AgScMnCl6 (P312, No. 149) / HSE06+BSE / binding energy of the lowest zero-momentum exciton: 0.971 eV / photon energy of the first optically allowed exciton resonance: 3.247 eV / BSE refractive index at 589 nm: 1.961
Cs2H2FI3 (Fmm2, No. 42) / G0W0+BSE / binding energy of the lowest zero-momentum exciton: 0.699 eV / photon energy of the first optically allowed exciton resonance: 5.096 eV / BSE refractive index at 589 nm: 1.751
KNO3 (potassium nitrate) (Pmmn, No. 59) / HSE06+BSE / binding energy of the lowest zero-momentum exciton: 4.443 eV
wurtzite boron nitride / HSE06+BSE / binding energy of the lowest zero-momentum exciton: 0.557 eV / photon energy of the first optically allowed exciton resonance: 9.391 eV / BSE refractive index at 589 nm: 2.164 [measured: BN (4-coordinated): refractive index = 2.117 (at 589 nm); BN (hexagonal, P63/mmc): exciton binding energy = 150 meV, or 0.15 eV (approximate)]
Ba2LaAsO6 (Fm-3m) / G0W0+BSE (remark: doubtful) / binding energy of the lowest zero-momentum exciton: 0.550 eV / BSE refractive index at 589 nm: 2.057
BaMg2As2O8 (R-3, No. 148), at 1.5 GPa / HSE06+BSE / binding energy of the lowest zero-momentum exciton: 0.856 eV / BSE refractive index at 589 nm: 1.831